DFT results

Q: What does DFT (r2SCAN) give for cubic IrNbSi (F-43m) (constrained to the NbIrGe lattice)?
A: The lowest optical phonon at the zone centre (negative if imaginary) is 217.5 cm⁻¹.

Q: What does HISS give for trigonal In3Co2 (P-3m1)?
A: The net moment is 0.78 μB/atom.

Q: What does PET-OMat-S (machine-learned potential) give for trigonal Co2MgSrSi2 (P-3m1)?
A: The energy of formation is -0.39 eV/atom.

Q: What does DFT (r2SCAN) give for tetragonal ordered NiGa0.25Al0.75 (P4/mmm)?
A: The resistivity from phonons at 300 K (in the basal plane) is 6.639 μΩ cm, the resistivity from phonons at 300 K (along c) is 7.491 μΩ cm, the electron-phonon coupling constant λ is 0.310 and the electrons' mean free path at 300 K is 14.83 nm.

Task: estimate the DFT-PBEsol result for monoclinic AlSbO4 (P2/c) (constrained to the AlVO4 lattice).
Answer: lowest optical phonon at the zone centre (negative if imaginary) 180.5 cm⁻¹, mean electronic relative permittivity 3.923 and long-wavelength refractive index (mean over directions) 1.981

Task: estimate the PET-OMAD-S (machine-learned potential) result for orthorhombic ordered Sn0.25Ge0.5Si0.25O2 (Cmmm).
Answer: bulk modulus 226 GPa

Task: estimate the DD-RSH-CAM result for trigonal PbLaSbO6 (P312) (+2% (11-20) biaxial strain, out-of-plane dimension fixed).
Answer: computed band gap 4.75 eV

Q: What does DFT (r2SCAN) give for rhombohedral HgGeF6 (R-3) (remark: without LO-TO splitting)?
A: The top optical phonon is 630 cm-1.